DFT results

(110) YNb<sub>2</sub>Ru<sub>3</sub> surface in P4/mmm, No. 123, film 8.9 angstroms in thickness; DFT-HSE06; work function Φ: 4.07 eV
YbCd<sub>2</sub> in P6<sub>3</sub>/mmc, No. 194, neutral Yb-on-Cd antisite defect (YbCd) (6-fold site), 36-atom simulation cell, Yb-rich chemical potentials; DFT-r2SCAN; E<sub>form</sub>: 0.38 eV
A-type Gd<sub>2</sub>O<sub>3</sub>, H substitutional on O (HO) (4-fold site), 1/18 substitution; DFT-HSE06; calculated width of the largest electronic gap close to E<sub>F</sub>: 5.029 eV; calculated electronic gap between occupied and empty levels: 0.000 eV; M<sub>tot</sub> per cell: 85 Bohr magnetons; maximum local spin moment: 6.900 Bohr magnetons; vs observed: undoped Gd2O3 (Ia-3): band gap 5.3 eV (approximate)
TeS2 in C2, sheet, 4 layers; rev-vdW-DF2; cleaving energy: 0.37 J m-2
Sr<sub>2</sub>ZnAsBi in P-1, No. 2, Ca substitutional on Sr (CaSr) (3-fold site), 1/12 substitution; N12-SX; calculated width of the largest electronic gap close to E<sub>F</sub>: 0.544 eV; calculated electronic gap between occupied and empty levels: 0.544 eV
ZrNH in F-43m, No. 216, neutral H monovacancy (VH), 48-atom simulation cell; DFT-r2SCAN; mean outward relaxation of the nearest neighbours around the defect: 0.112 Å; max. displacement of host atoms: 0.112 Å
(11-20) In<sub>4</sub>AlN<sub>2</sub>As<sub>3</sub> surface in R3m, No. 160, film 3.9 angstroms in thickness; r2SCAN+rVV10; EA: 3.51 eV
Ba<sub>3</sub>Zr<sub>2</sub>PbO<sub>9</sub> in P-3m1, No. 164; mBEEF; mean atomic volume: 15.2 Å³/atom
Sc5PtIn4 in P4/mmm, (101) surface, 9.6 Å film; SG4; calculated bandgap energy: 0.00 eV
CuF<sub>3</sub> in P6<sub>3</sub>22, No. 182, Cd substitutional on Cu (CdCu), 1/6 substitution; PBEsol+U (remark: doubtful: a missing or small moment may come from starting with too little spin, or none); M<sub>tot</sub> per cell: 0.000 Bohr magnetons; maximum local spin moment: 0.000 Bohr magnetons
Pd3AuSn in C2/c; r2SCAN+SOC (remark: doubtful: it includes the strain energy of another functional's geometry); heat of formation: -0.36 eV atom⁻¹
Ni<sub>4</sub>AgIn in F-43m, No. 216, neutral Ag monovacancy (VAg), 24-atom simulation cell, with respect to the elemental phases; DFT-r2SCAN (remark: not the ground state; doubtful); E<sub>form</sub>: 0.98 eV
Au<sub>3</sub>GeSb in P-1, No. 2; DFT-r2SCAN (remark: doubtful); K<sub>0</sub>: 80 GPa
Hf<sub>3</sub>P in Cmcm, No. 63, neutral Hf monovacancy (VHf) (10-fold site), 24-atom simulation cell, Hf-rich chemical potentials; r2SCAN+SOC (remark: doubtful: it includes the strain energy of another functional's geometry); E<sub>form</sub>: 3.03 eV
(110) WIr<sub>2</sub>Ga surface in P4/mmm, No. 123, film 8.0 angstroms in thickness; DFT-PBEsol; work function Φ: 4.88 eV
NaH<sub>3</sub>PNO<sub>3</sub> in P6<sub>3</sub>, No. 173, Sr substitutional on Na (SrNa), 1/6 substitution; DFT-PBEsol (remark: doubtful: the cell isn't fully relaxed); energy of substitution: 0.86 eV